{"formula": "amorphous InGaZnO4 of low density (5.53 g/cm³)", "case": "In atom (neighbours O at 2.09, 2.10, 2.17, 2.21, 2.32 and 2.40 Å; nearest metal Zn at 3.06 Å; 7.09 Å from the defect) at an O vacancy holding one H (charge 0; as H on metal; the missing O was bonded to 1 In, 2 Ga and 1 Zn; nearest metals Ga at 1.8 Å, In at 2.5 Å, Ga at 2.6 Å, Zn at 2.6 Å and Zn at 3.3 Å)", "xc": "r²SCAN", "remark": "not checked against measurements; a learned potential made the glass; it may ionize in a larger cell; this method's Ga and In couplings were 30 to 70% too small in two measured radicals; the isotropic part lacks core polarization; this form is never the stable one in HSE06", "¹¹⁵In hyperfine tensor average (Axx + Ayy + Azz)/3 [MHz]": 59.5, "smallest-magnitude principal value of the ¹¹⁵In hyperfine tensor [MHz]": 59.1, "principal ¹¹⁵In hyperfine coupling constant of intermediate magnitude [MHz]": 59.3, "largest-magnitude principal value of the ¹¹⁵In hyperfine tensor [MHz]": 60.2}
{"formula": "diffusion of the Si self-interstitial along the coincidence interface of B20 CoSi(001) with Ru(0001)", "case": "matched at 5:15 surface cells, rotated by 11.6°, Ru strained by 2.5% and -1.4%", "xc": "GGA-PBEsol", "remark": "the same calculation in r2SCAN missed its lab check; an idealized interface; not relaxed in its magnetic state; the defect's lowest form includes an antisite, and might come apart; the interface was relaxed in a higher electronic state", "defect segregation energy, E_seg, from the CoSi bulk to the boundary (negative for attraction) [eV]": -4.97}
{"formula": "amorphous In-Ga-Zn-O (In:Ga:Zn = 3:1:1)", "case": "O atom (bonded to 2 In and 1 Ga; 3.89 Å from the defect) at an O vacancy holding two H (charge 0; as two H on metals; the missing O was bonded to 1 In and 3 Zn; nearest metals Zn at 1.9 Å, Zn at 2.1 Å, In at 2.1 Å, Zn at 2.8 Å and Zn at 3.3 Å)", "xc": "r²SCAN", "remark": "such values missed their lab check; a learned potential made the glass", "¹⁷O C_Q [MHz]": -3.87, "EFG asymmetry parameter η": 0.80}
{"formula": "isolated slab with 8 metal-atom layers built from bulk P42/nmc Hf0.5Zr0.5O2 in the (100) orientation", "case": "indexed on a 3.6 × 3.6 × 5.2 Å cell, Hf and Zr in alternate planes, with 1 × (O replaced by 2 F) on each face per 37 Å² cell", "xc": "HSE06 on r2SCAN+rVV10 geometries", "remark": "not checked against measurements; it may have no barrier to the lower form; only metastable", "γ_surf (mean of both faces, relative to the crystal and free HF and H2O at 0 K) [J/m²]": 0.20, "energy above the monoclinic bulk (space group P21/c), with HF and H2O referenced to the free molecules at 0 K [meV per cation]": 183.7, "absolute vacuum-level difference between the two surfaces [eV]": 0.00}
{"formula": "bond scission in a free Co(O2CH)2 molecule to form Co(O2CH) and O2CH", "xc": "B2GP-PLYP-D3(BJ)//ωB97X-D3(BJ)", "remark": "not checked against measurements; spin-contaminated; an electronic state is unsure", "energy required to break the bond at T = 0 K [eV]": 5.37}
{"formula": "gaseous Mo(EtCp)(NO)", "case": "name: (ethylcyclopentadienyl)(nitrosyl)molybdenum", "xc": "PBE0-D3(BJ)//ωB97X-D3(BJ)", "remark": "a ground state's spin is unsure", "electronic energy of the singlet state with respect to the triplet state [eV]": 0.16, "quintet–triplet electronic energy gap (EQ − ET) [eV]": 0.39}
{"formula": "surface step WBr5* + Si* ⟶ WBr4* + SiBr* on tetragonal WSi2(112) terminated by Si", "xc": "harmonic transition-state theory on rev-vdW-DF2", "remark": "this method missed its lab check on barriers; the surface itself rearranges; further bonds break past the saddle", "log10 of the reverse rate constant in s⁻¹ at 300 °C, per site at unit coverages": 4.2}
{"formula": "Na–Rb pair (neutral atoms, isolated)", "case": "lowest electronic state found, positive if the Rb end is positive", "xc": "scalar-relativistic r2SCAN", "electric dipole moment at an internuclear distance of 1.8 Å [D]": 3.03, "electric dipole moment at an internuclear distance of 2 Å [D]": 2.98, "electric dipole moment at an internuclear distance of 2.2 Å [D]": 2.97, "electric dipole moment at an internuclear distance of 2.4 Å [D]": 3.01, "electric dipole moment at an internuclear distance of 2.6 Å [D]": 3.09, "electric dipole moment at an internuclear distance of 2.8 Å [D]": 3.19}